Simulation summary

At the vdW-DF2 level, Ti(OiPr)4 adsorbed on TiN(111), with a full layer of O in the places of the next N (intact molecule, surface coverage 0.68 nm^-2) (remark: an idealized termination; a bond of the surface opens) shows a minimum O-Ti distance between adsorbate O and surface Ti of 2.19 Å.
At the transition-state theory on rev-vdW-DF2//r2SCAN+rVV10 level, the reaction Mo(CO)6 → Mo(CO)5* + CO* at a full inhibitor layer of pivalic acid (bound by tBuCOOH → C5H9O* + O* + ½ H2; 2.6 per nm²), less one molecule per cell, on bare Mo(110) (1.54 nm² cell, gas at 10 Pa) (remark: not checked against measurements; with estimated vibrations) shows a log10 k_r (reverse reaction, k_r in s⁻¹) at 250 °C of 3.3 and a log10 of the reactive sticking coefficient at 250 °C of 0.0.
According to DFT (r2SCAN), an In atom (with a share of the trapped electrons; neighbours O at 2.08, 2.11 and 2.17 Å; nearest metal In at 2.69 Å; 2.64 Å from the defect) at an O vacancy holding one H (charge -1; as H on metal; the missing O was bonded to 3 In; nearest metals In at 2.1 Å, In at 2.2 Å, In at 2.3 Å, In at 2.6 Å and In at 3.6 Å) in amorphous In-Ga-Zn-O (In:Ga:Zn = 10:1:1) (remark: such values missed their lab check, which had only other elements; a learned potential made the glass; it may ionize in a larger cell; metals trap two of the electrons, and in HSE06 such forms are almost never as stable as charge +1) has a ¹¹⁵In quadrupole coupling C_Q (eQV_zz/h) of 95 MHz and an asymmetry parameter η of the electric field gradient tensor of 0.33.
According to r2SCAN+rVV10, a polar o-phase (Pca21) Hf₀.₅Zr₀.₅O₂ (101) film with 8 layers of metal ions and vacuum on both sides (polar c axis, alternating Hf and Zr planes, 1×2 supercell, 3 F⁻ adsorbed on the positive surface and 3 O replaced by F on the negative surface per 74 Å² cell) (remark: not checked against measurements) has a cation-plane spacing d(1–2), numbered inwards from the face at the positive end of the polarisation of 1.632 Å, a cation-plane spacing d(2–3), numbered inwards from the face at the positive end of the polarisation of 1.884 Å, a cation-plane spacing d(3–4), numbered inwards from the face at the positive end of the polarisation of 1.744 Å, a cation-plane spacing d(4–5), numbered inwards from the face at the positive end of the polarisation of 1.850 Å, a cation-plane spacing d(5–6), numbered inwards from the face at the positive end of the polarisation of 1.753 Å and a cation-plane spacing d(6–7), numbered inwards from the face at the positive end of the polarisation of 1.891 Å.
According to ωB97M-V/C-PCM//B3LYP-D4, rupture of the Ga–O bond of Ga(OH)₂(H₂O)-OGa(OH)₂(H₂O) (a molecular model of Ga₂O₃) on attack by acetic acid in water (3 added explicit waters, c(etchant) = 1 mol/L, via initial addition of the new group to the metal) (remark: this method missed its lab check; the change with temperature is unreliable; the metal has fewer neighbors than in many solids, so may react far more easily than its film; the metal may hold too few waters; ωB97M-V's barriers on metals are below measured ones; forms with a further bridge, which can be much lower, were left out) has a log10 k (Eyring, per bond, k in s⁻¹, 80 °C, 1 M etchant) of 6.9.
At the ωB97M-V//ωB97X-D3(BJ) level, the gas-phase dissociation TiF4(NMe3)⁻ → TiF3(NMe3)⁻ + F (remark: not checked against measurements; a ground state's spin is unsure; spin-contaminated) shows a dissociation energy (T = 0 K) of 6.57 eV.
At the r2SCAN on HSE06 geometries level, B on the Si site next to C on the Si site in alpha-quartz silicon dioxide (defect charge 0, electron spin 1/2, point symmetry ~C1) shows a summed spin population Σρ(B) of 0.00 electrons, a summed spin population Σρ(C) of 0.00 electrons, a summed spin population Σρ(O) of 1.00 electrons and a summed spin population Σρ(Si) of 0.00 electrons.
According to r2SCAN with HSE06 band edges + a hydrogenic model with r2SCAN's band mass, Zr on the Ga site in indium gallium zinc oxide (ZnInGaO₄) (R3m) (growth conditions chosen to minimise the dopant's formation energy, chemical potentials of -5.1 eV (Zr) and -0.8 eV (Ga) referenced to the elements) (remark: not checked against measurements) has an E_form at the VBM (q = 0) of 1.15 eV.